Calculated properties

DFT-r2SCAN predicts that InAl4AsSb4 [R3m] has a lowest optical phonon at the zone centre (negative if imaginary) of 35.89 cm⁻¹.